Simulation summary

Task: estimate the r2SCAN result for the (10-10) ZnPbF₆ surface (space group R-3) (4.6 Å film).
Answer: ionization energy 8.82 eV

Task: estimate the HISS result for the (0 1 0) Ga₂Al₂NP₃ surface (space group Cm) (5.5 Å film).
Answer: ionization energy 6.05 eV